Computed values

Within r2SCAN, VCo₂Zn (space group #123) is found to have an absorption cross section per particle volume (C_abs/V) for a small sphere immersed in water, 400 to 700 nm of 8.4 μm²/μm³ and an absorption cross section per particle volume (C_abs/V) for a small sphere immersed in water, 700 to 1350 nm of 3.7 μm²/μm³.
Within r2SCAN, YSc₂Cu₄Ge₄ (space group #71) is found to have an absorption cross section per particle volume (C_abs/V) for a small sphere immersed in water, 400 to 700 nm of 11 μm²/μm³ and an absorption cross section per particle volume (C_abs/V) for a small sphere immersed in water, 700 to 1350 nm of 4.9 μm²/μm³.
TiTaN₂ (space group #123) was studied in r2SCAN, where its absorption cross section per particle volume (C_abs/V) for a small sphere immersed in water, 400 to 700 nm equals 34 μm²/μm³ and its absorption cross section per particle volume (C_abs/V) for a small sphere immersed in water, 700 to 1350 nm equals 0.84 μm²/μm³.
Ba₂YCr₃O₈ (space group #123) was studied in r2SCAN+U, where its absorption cross section per particle volume (C_abs/V) for a small sphere immersed in water, 400 to 700 nm equals 5.6 μm²/μm³ and its absorption cross section per particle volume (C_abs/V) for a small sphere immersed in water, 700 to 1350 nm equals 2.0 μm²/μm³.
Within r2SCAN+rVV10, Zr₄GeTe₄ (space group #12) is found to have an absorption cross section per particle volume (C_abs/V) for a small sphere immersed in water, 400 to 700 nm of 15 μm²/μm³ and an absorption cross section per particle volume (C_abs/V) for a small sphere immersed in water, 700 to 1350 nm of 4.7 μm²/μm³.
Within r2SCAN, AgAu₂Zn₆ (space group #12) is found to have an absorption cross section per particle volume (C_abs/V) for a small sphere immersed in water, 400 to 700 nm of 12 μm²/μm³ and an absorption cross section per particle volume (C_abs/V) for a small sphere immersed in water, 700 to 1350 nm of 2.5 μm²/μm³.
Within r2SCAN, ScIrPdGa (space group #216) is found to have an absorption cross section per particle volume (C_abs/V) for a small sphere immersed in water, 400 to 700 nm of 19 μm²/μm³ and an absorption cross section per particle volume (C_abs/V) for a small sphere immersed in water, 700 to 1350 nm of 7.3 μm²/μm³.
Within r2SCAN, ZrNbC₂ (space group #166) is found to have an absorption cross section per particle volume (C_abs/V) for a small sphere immersed in water, 400 to 700 nm of 11 μm²/μm³ and an absorption cross section per particle volume (C_abs/V) for a small sphere immersed in water, 700 to 1350 nm of 13 μm²/μm³.